Computed values

We ran r2SCAN+rVV10 on a (001)-oriented InNb₈SSe₆Ta₈ surface (P4mm) and found that its surface energy is 0.39 J/m².